Computed values

r2SCAN meta-GGA predicts that VFe2Al (space group Fm-3m) (-4.5% uniaxial strain along [001], other dimensions held) has a minimum optical phonon frequency ω_min at the Γ point (imaginary modes negative) of 267.3 cm-1.